SnSi₂O₆ (C2), at 1.5 GPa | DFT (r2SCAN) | theoretical band gap: 4.10 eV
TaSbO₅ (I4mm), at 3 GPa | optB88-vdW | theoretical band gap: 1.96 eV
Sn₂Ge₃SiN₈ (C2/m), +1.6% uniaxial strain along [100], other dimensions held | HSE06@PBE | theoretical band gap: 2.05 eV
2H-GaCuO₂, +0.5% biaxial strain in the (11-20) plane | DFT (LDA) | theoretical band gap: 1.14 eV [lab value: unstrained GaCuO2 (delafossite): optical gap = 3.6 eV (direct absorption edge)]
Sn₃Cu₂Ag₁₀Sb (Pm), +1.6% uniaxial strain along [010] | LAK | theoretical band gap: 0.00 eV
InBN₂ (P3m1), at 6 GPa | HSE06@PBE | theoretical band gap: 1.88 eV
Mg3HfSn2O9 (P4/mmm) | mBJ | theoretical band gap: 2.97 eV
zinc-blende ZnTe, +1% biaxial strain in the (001) plane | GW (G0W0@PBE) | theoretical band gap: 1.85 eV [lab value: unstrained ZnTe (F-43m): band gap = 2.2 eV (approximate)]
SnSi₃C₄ (P3m1), +2.25% biaxial strain in the (0001) plane, other dimensions held | HSE06@PBE | theoretical band gap: 2.15 eV
AlGa₂PAs₂ (I4̄m2), +1.5% uniaxial strain along [100] | PBE0@PBE | theoretical band gap: 2.59 eV
FeB-type NiY (Pnma) | DFT (PBE) | theoretical band gap: 0.00 eV
Na2CaOF2 (P4/mmm) | GW (G0W0@PBE) | theoretical band gap: 4.51 eV
Al₂O₃ (R3̄), +4.5% shear strain between [1-100] and [0001] | PBE+D3 | theoretical band gap: 5.75 eV [lab value: unstrained Al2O3 (sapphire, R-3c): band gap = 9.0 eV]
InSe, nanosheet, +1% uniaxial strain along a shortest lattice vector | rSCAN | theoretical band gap: 2.00 eV
WS₂ (P6₃/mmc), on the lattice of WSe2 | PBE0 | theoretical band gap: 1.86 eV [lab value: unstrained WS2 (P63/mmc): band gap = 1.3 eV (approximate)]
PbSiGe₂ (P3m1), +1.2% shear strain between [11-20] and [1-100] | DFT (PBE) | theoretical band gap: 0.00 eV